reaction Ni(CH2CHCH2)(Cp)* → Ni(CH2CHCH2)* + (Cp)* on Al/Ni-terminated NiAl(110) by rev-vdW-DF2 (remark: the saddle is mainly another motion than the bond's breaking) => Ni-C distance in the transition state (breaking bond) 2.04 Å, magnitude of the transition state's imaginary frequency (rigid slab) 51 cm-1, net Bader charge on the adsorbate in the transition state -0.60 e, zero-point correction to the forward barrier -0.16 eV
reaction Ni(CH2CCH2)(Cp)* → Ni(Cp)* + CH2CCH2* on Ni-terminated δ-Ni2Si(100) (axes b < a < c) by rev-vdW-DF2 => Ni-C distance in the transition state (breaking bond) 2.18 Å, magnitude of the transition state's imaginary frequency (rigid slab) 120 cm-1, net Bader charge on the adsorbate in the transition state -0.88 e, zero-point correction to the forward barrier -0.01 eV
Ni(CH2CHCH2)(CH2CHCH)(ads) → Ni(CH2CHCH2)(ads) + CH2CHCH(ads) on NiSi2(111) with Si termination by rev-vdW-DF2 => Ni-C distance in the transition state (breaking bond) 2.13 Å, magnitude of the transition state's imaginary frequency (rigid slab) 78 cm-1, net Bader charge on the adsorbate in the transition state -1.79 e, zero-point correction to the forward barrier 0.00 eV